Cr-Pt compound CrPt (space group P6<sub>3</sub>/mmc) | r2SCAN | V/N: 14.7 Å³ per atom
Br<sub>2</sub>FHf (space group C2/m) | HSE06 | calculated lowest direct bandgap: 1.72 eV
CoSSe (space group Pmn2<sub>1</sub>) | r2SCAN | largest atomic magnetic moment: 1.09 μ_B | spontaneous magnetization: 0.24 T | absolute DOS spin polarization at E<sub>F</sub>: 100 % | ferromagnetic stabilization energy relative to the lowest competing magnetic order: 63 meV per magnetic atom
WReO4 (space group P21) | r2SCAN | occupied O p-band center: -6.45 eV
K<sub>2</sub>LiScSb<sub>2</sub> (potassium lithium scandium antimonide) (space group Ibam) | r2SCAN | theoretical density: 3.17 g cm⁻³ | energy of cohesion: 2.94 eV per atom
ILuO<sub>4</sub>Y<sub>2</sub> (space group C2/m) | HSE06 | V/N: 17.5 Å³ per atom
HfOs3 (space group Pm-3m) | PBE | V/N: 15.7 Å³ per atom
Rb3LiPd2O4 (space group P2/m) | HSE06 | calculated energy gap: 2.50 eV
Fe3O4 (space group C2/m) | r2SCAN+U | theoretical density: 5.08 g cm⁻³ | decomposition energy ΔE<sub>d</sub> (compound minus competing phases): 19 meV/atom [observed: Fe3O4 (cubic, Fd-3m): density = 5180 kg/m³ (293 K)]
LiAcF<sub>4</sub> (lithium actinium fluoride) (space group I4<sub>1</sub>/a) | r2SCAN+rVV10 | ΔH<sub>f</sub>: -4.06 eV per atom
CoF<sub>3</sub> (cobalt trifluoride) (space group I4/mcm) | r2SCAN+U | ΔH<sub>f</sub>: -2.11 eV per atom [observed: CoF3 (R-3c): formation enthalpy = -790 kJ/mol (298 K)]
LaCrO4 (space group P21/c) | r2SCAN+U | V/N: 13.7 Å³ per atom
Ca2MnAlO5 (space group Ima2) | r2SCAN+U | theoretical density: 3.73 g cm⁻³ | decomposition energy ΔE<sub>d</sub> (compound minus competing phases): 2 meV/atom | total density of states (TDOS) at E<sub>F</sub>: 0.06 per eV per atom
ScNbGe (scandium niobium germanide) (space group I4/mmm) | r2SCAN | V/N: 18.9 Å³ per atom
BaClO<sub>2</sub>Sb (space group Cmcm) | r2SCAN | theoretical density: 5.15 g cm⁻³ | decomposition energy ΔE<sub>d</sub> (compound minus competing phases): -57 meV/atom | energy of cohesion: 4.64 eV per atom
AgInS<sub>2</sub> (silver indium sulfide) (space group Cm) | PBE | net spin moment: 0.00 μ_B/atom